With HSE06, we obtain for the hexagonal LiTaO2 (11-20) surface (No. 194) (d_slab = 7.2 Å) an electron affinity (EA) of 2.57 eV.
Calculations on monoclinic WSTe (No. 6) with optB88-vdW yield an electron effective mass m* of 0.56 m_e.
Calculations on the (001) surface of AuAlS2 (C2/c) (5.8 Å film) with HSE06 yield an ionisation energy of 6.53 eV.
Calculations on the hexagonal NiSn (10-11) surface (No. 191) (d_slab = 8.3 Å) with HSE06 yield a DOS within ~0.2 eV of E_F of 0.488 states/eV per atom.